First-principles data

Crystal & Case & Functional & Remark & Distance from the As atom to its nearest neighbour, Se (charge +5) [Å] & Displacement of the As atom from the lattice site (charge +5) [Å] & Distance from the As atom to its nearest neighbour, Se (charge +3) [Å] & Displacement of the As atom from the lattice site (charge +3) [Å] & Distance from the As atom to its nearest neighbour, Cd (charge 0) [Å] & Displacement of the As atom from the lattice site (charge 0) [Å] \\
\hline
hexagonal cadmium(II) selenide & Se-site As & DD-RSH-CAM & this charge state isn't settled & 2.42 & 2.29 & 2.43 & 2.30 & 2.60 & 0.07 \\